Simulation summary

BiNaTe2 [R-3m, #166] was studied in HSE12, where its computed smallest valence-to-conduction band gap at the same k-point equals 2.100 eV.